First-principles data

HSE run on Ag₂Pd₆B [Fm3̄m, #225] (remark: doubtful: it includes the strain energy of another functional's geometry) finished: E_f = -0.3 eV per atom
optB86b-vdW run on Cu₇Ni₂ [P6̄2m, #189] (remark: doubtful: it includes the strain energy of another functional's geometry) finished: E_f = 0.1 eV per atom
PET-OMAD-S (machine-learned potential) run on B₅N₄P [I4̄, #82] finished: E_f = -0.8 eV per atom
r²SCAN run on Cd2SnPbPAs3 [P1] finished: E_f = -0.1 eV per atom